Calculated properties

Task: estimate the transition-state theory on rev-vdW-DF2 with r²SCAN+rVV10's prefactor result for an individual Al adatom on the (2×1) reconstruction of Si(100) with all dimer atoms singly Cl-terminated (remark: the same calculation in r2SCAN+rVV10 missed its lab check on barriers; a lower site between the capping atoms may have been missed).
Answer: adatom hop rate per path along the easy diffusion direction at 25 °C 2.7e+06 s⁻¹, adatom hop rate per path along the easy diffusion direction at 100 °C 3.6e+07 s⁻¹, adatom hop rate per path along the easy diffusion direction at 250 °C 7.1e+08 s⁻¹ and adatom hop rate per path along the easy diffusion direction at 400 °C 3.7e+09 s⁻¹

Task: estimate the transition-state theory on r²SCAN+rVV10 with PBEsol's prefactor result for a single Cu adatom on the W(110) surface alloy with 25 at.% Cr in the outermost layer (remark: not checked against measurements; the slab's magnetism may be an artefact; the added element's arrangement is assumed).
Answer: adatom hop rate per path along the easy diffusion direction at 25 °C 2.8e+06 s⁻¹, adatom hop rate per path along the easy diffusion direction at 100 °C 4.1e+07 s⁻¹, adatom hop rate per path along the easy diffusion direction at 250 °C 8.6e+08 s⁻¹ and adatom hop rate per path along the easy diffusion direction at 400 °C 4.6e+09 s⁻¹

Q: What does transition-state theory on r²SCAN+rVV10 with PBEsol's prefactor give for a single Co adatom on Ru(0001) with Si in a quarter of its top layer (remark: not checked against measurements; the slab's magnetism may be an artefact; the added element's arrangement is assumed)?
A: The adatom hop rate per path along the easy diffusion direction at 25 °C is 6.9e+07 s⁻¹, the adatom hop rate per path along the easy diffusion direction at 100 °C is 6.5e+08 s⁻¹, the adatom hop rate per path along the easy diffusion direction at 250 °C is 8.4e+09 s⁻¹ and the adatom hop rate per path along the easy diffusion direction at 400 °C is 3.5e+10 s⁻¹.

Task: estimate the transition-state theory on r²SCAN+rVV10 result for a single Si atom adsorbed on Mo(110) (remark: this method missed its lab check on barriers).
Answer: adatom hop rate per path along the easy diffusion direction at 25 °C 0.39 s⁻¹, adatom hop rate per path along the easy diffusion direction at 100 °C 170 s⁻¹, adatom hop rate per path along the easy diffusion direction at 250 °C 170000 s⁻¹ and adatom hop rate per path along the easy diffusion direction at 400 °C 7.7e+06 s⁻¹

Q: What does transition-state theory on r²SCAN+rVV10 with PBEsol's prefactor give for a single Co atom adsorbed on Ti(0001) (remark: this method missed its lab check on barriers; functionals disagree on its spin; only a scale, as the barrier is under 3 kT)?
A: The adatom hop rate per path along the easy diffusion direction at 250 °C is 1.8e+11 s⁻¹ and the adatom hop rate per path along the easy diffusion direction at 400 °C is 3.4e+11 s⁻¹.

Q: What does transition-state theory on r²SCAN+rVV10 with PBEsol's prefactor give for a single adatom of W on the Ta(110) substrate capped with one pseudomorphic Ti layer (remark: not checked against measurements; the program warned about an electronic state; the added element's arrangement is assumed)?
A: The adatom hop rate per path along the easy diffusion direction at 25 °C is 120000 s⁻¹, the adatom hop rate per path along the easy diffusion direction at 100 °C is 3.7e+06 s⁻¹, the adatom hop rate per path along the easy diffusion direction at 250 °C is 2e+08 s⁻¹ and the adatom hop rate per path along the easy diffusion direction at 400 °C is 1.8e+09 s⁻¹.

Q: What does transition-state theory on r²SCAN+rVV10 with rev-vdW-DF2's prefactor give for a single Ni adatom on bare tetragonal W2N(001), of the β-Mo2N type (remark: this method missed its lab check on barriers; the adatom is metastable, as it's lower once it enters or rearranges the surface; the slab's magnetism may be an artefact; the surface is metastable, as it has a lower form)?
A: The adatom hop rate per path along the easy diffusion direction at 25 °C is 1.3e-07 s⁻¹, the adatom hop rate per path along the easy diffusion direction at 100 °C is 0.00089 s⁻¹, the adatom hop rate per path along the easy diffusion direction at 250 °C is 22 s⁻¹ and the adatom hop rate per path along the easy diffusion direction at 400 °C is 5800 s⁻¹.

Q: What does transition-state theory on r²SCAN+rVV10 with RPBE's prefactor give for a single Mo adatom on the Co(0001) surface alloy with 25 at.% Cr in the outermost layer (remark: not checked against measurements; the added element's arrangement is assumed)?
A: The adatom hop rate per path along the easy diffusion direction at 25 °C is 68000 s⁻¹, the adatom hop rate per path along the easy diffusion direction at 100 °C is 2.5e+06 s⁻¹, the adatom hop rate per path along the easy diffusion direction at 250 °C is 1.5e+08 s⁻¹ and the adatom hop rate per path along the easy diffusion direction at 400 °C is 1.4e+09 s⁻¹.

Task: estimate the transition-state theory on PBEsol with r²SCAN+rVV10's prefactor result for a single Mo adatom on the Cu(111) surface alloy with 25 at.% Sb in the outermost layer (remark: not checked against measurements; functionals disagree on its spin; the added element's arrangement is assumed).
Answer: adatom hop rate per path along the easy diffusion direction at 25 °C 810000 s⁻¹, adatom hop rate per path along the easy diffusion direction at 100 °C 1.5e+07 s⁻¹, adatom hop rate per path along the easy diffusion direction at 250 °C 4.1e+08 s⁻¹ and adatom hop rate per path along the easy diffusion direction at 400 °C 2.6e+09 s⁻¹

Task: estimate the transition-state theory on PBEsol result for one adsorbed Cu atom on a (111)-oriented Rh substrate compressed by 3% along both in-plane directions (remark: not checked against measurements; only a scale, as the barrier is under 3 kT).
Answer: adatom hop rate per path along the easy diffusion direction at 250 °C 1.7e+11 s⁻¹ and adatom hop rate per path along the easy diffusion direction at 400 °C 2.9e+11 s⁻¹

Task: estimate the transition-state theory on r²SCAN+rVV10 result for a single Mo adatom on one layer of pseudomorphic Ru on Ir(111) (remark: not checked against measurements; the program warned about an electronic state; the added element's arrangement is assumed).
Answer: adatom hop rate per path along the easy diffusion direction at 25 °C 330 s⁻¹, adatom hop rate per path along the easy diffusion direction at 100 °C 32000 s⁻¹, adatom hop rate per path along the easy diffusion direction at 250 °C 6.1e+06 s⁻¹ and adatom hop rate per path along the easy diffusion direction at 400 °C 1.1e+08 s⁻¹